First-principles data

AlSb (No. 216), Mg interstitial, defects of charge +2 at 1×10²⁰ cm⁻³, 300 K, single-mode relaxation time approximation, no scattering by free electrons or holes
functional: r2SCAN + T-matrix and Boltzmann transport
remark: this method missed its lab check on dopants that give free carriers; the defect's scattering is probably a little low
phonon frequency (below which 50% of the heat is carried): 1.3 THz
phonon mean free path (below which 50% of the heat is carried): 400 nm

rutile GeO2 (No. 136), B interstitial, defects of charge +3 at 1×10²⁰ cm⁻³, 300 K, single-mode relaxation time approximation, no scattering by free electrons or holes
functional: r2SCAN + T-matrix and Boltzmann transport
remark: this method missed its lab check on dopants that give free carriers; the defect's scattering is probably a little low
phonon frequency (below which 50% of the heat is carried): 3.2 THz
phonon mean free path (below which 50% of the heat is carried): 71 nm

cassiterite (SnO2), Cu interstitial, q = +2, 1 unpaired spin, defect density 1e20 cm⁻³, RTA at 300 K without phonon-carrier scattering
functional: HSE06 (partly with r2SCAN force constants) + T-matrix and Boltzmann transport
remark: the same calculation in r2SCAN missed its lab check on dopants that give free carriers; the defect's scattering is probably a little low; leaves out scattering by the defect's spin or reorientation
phonon frequency (below which 50% of the heat is carried): 2.5 THz
phonon mean free path (below which 50% of the heat is carried): 75 nm

beta-Ga2O3 (No. 12), C interstitial, defects of charge +4 at 1×10²⁰ cm⁻³, 300 K, single-mode relaxation time approximation, no scattering by free electrons or holes
functional: r2SCAN + T-matrix and Boltzmann transport
remark: this method missed its lab check on dopants that give free carriers; the defect's scattering is probably a little low
phonon frequency (below which 50% of the heat is carried): 2.2 THz
phonon mean free path (below which 50% of the heat is carried): 30 nm

α-Al2O3 (No. 167), vanadium at the Al position, defects of charge +2 at 1×10²⁰ cm⁻³, 300 K, single-mode relaxation time approximation, no scattering by free electrons or holes
functional: PBEsol (partly with r2SCAN force constants) + T-matrix and Boltzmann transport
remark: the same calculation in r2SCAN missed its lab check on dopants that give free carriers; the defect's scattering is probably a little low
phonon frequency (below which 50% of the heat is carried): 4.1 THz
phonon mean free path (below which 50% of the heat is carried): 60 nm

C (No. 227), Na interstitial, defects of charge -1 at 1×10²⁰ cm⁻³, 300 K, single-mode relaxation time approximation, no scattering by free electrons or holes
functional: HSE06 (partly with r2SCAN force constants) + T-matrix and Boltzmann transport
remark: the same calculation in r2SCAN missed its lab check on dopants that give free carriers; from a small supercell, whose images affect the defect strongly
phonon frequency (below which 50% of the heat is carried): 3.8 THz
phonon mean free path (below which 50% of the heat is carried): 3000 nm

diamond cubic Si (No. 227), substitutional Mn dopant, charge state +1, 2 unpaired electrons, free-carrier scattering neglected, defect concentration 1 × 10²⁰ cm⁻³, T = 300 K, RTA
functional: HSE06 (partly with r2SCAN force constants) + T-matrix and Boltzmann transport
remark: the same calculation in r2SCAN missed its lab check on dopants that give free carriers; leaves out scattering by the defect's spin or reorientation; from a small supercell, whose images affect the defect strongly
phonon frequency (below which 50% of the heat is carried): 1.4 THz
phonon mean free path (below which 50% of the heat is carried): 1800 nm